{"compound": "N-Si2 dangling bond near the polar GaN/Si3N4 interfaces", "system": "a-Si3N4/GaN(0001) Ga-face, interface 1, 2.7 Å into the a-Si3N4", "method": "r²SCAN", "remark": "one site in one model; shallow levels aren't counted; the carrier is trapped on other atoms nearby", "equilibrium trap charge state with the Fermi level at E_v of GaN [e]": 0.00, "stable charge state at the CBM of GaN [e]": -1}
{"compound": "α-Al2O3", "space_group": "R-3c", "system": "gallium substitutional on aluminum complexed with an oxygen vacancy, charge -1, spin 1/2, about C1 symmetry, nucleus: O with 4 Al at 1.83 to 2.00 Å, 2.9 Å from the atom with the most spin", "method": "HSE", "integrated p spin density inside the atomic PAW sphere [electrons]": 0.017}